A Ga atom (neighbours O at 1.80, 1.86 and 1.87 Å; H at 1.62 Å; nearest metal In at 3.01 Å; 1.62 Å from the defect) at an O vacancy holding one H (charge +1; as H on metal; the missing O was bonded to 1 In and 2 Ga; nearest metals Ga at 1.7 Å, In at 2.2 Å, Ga at 2.4 Å, Ga at 2.7 Å and Ga at 3.5 Å) in In-Ga-O in the amorphous phase (In:Ga at. ratio 3:1) was studied in r2SCAN (remark: such values missed their lab check; a learned potential made the glass; the sign means little, as η is near 1), where its quadrupole interaction constant C_Q of the ⁷¹Ga nucleus equals 14.7 MHz and its quadrupole asymmetry parameter η equals 0.83.